[r2SCAN+rVV10] acetone adsorbed on amorphous HfO2 with 6.7 OH per nm², molecularly adsorbed at 0.84 per nm² (remark: one small patch, and a learned potential made the glass; a bond of the surface opens): shortest bond from adsorbate O to surface Hf = 2.15 Å, shortest bond from adsorbate C to surface O = 1.46 Å, largest change in C-O bond length on adsorption = 0.189 Å
[transition-state theory on HSE06-D3(BJ)//r2SCAN+rVV10 with a ωB97M-V cluster correction] H/Si0.5Ge0.5(100)-(2×1) at a coverage of one H on each dimer atom, etch step (*Ge)(*GeH)(*Si)SiH + HF(g) → (*GeH)(*Si)SiHF + *GeH (HF breaking the Si-Ge back bond), Si site, nearest neighbors before the step: H 1.49 Å, Si 2.36 Å, Ge 2.40 Å, Ge 2.45 Å, bond broken: 2.40 Å, cell area: 1.22 nm² (remark: r2SCAN+rVV10 missed its lab check on barriers; one random arrangement of the alloy): log10 of the rate of crossing the barrier in s⁻¹ (from the gas at 1 Torr, per free site, 25 °C) = -21.6, log10 of the rate of crossing the barrier in s⁻¹ (from the gas at 1 Torr, per free site, 250 °C) = -10.9, log10 of the rate of crossing the barrier in s⁻¹ (from the gas at 1 Torr, per free site, 600 °C) = -5.2, log10 of the rate constant of crossing the barrier in s⁻¹ (from the adsorbed state, 25 °C) = -15.4, log10 of the rate constant of crossing the barrier in s⁻¹ (from the adsorbed state, 250 °C) = -3.6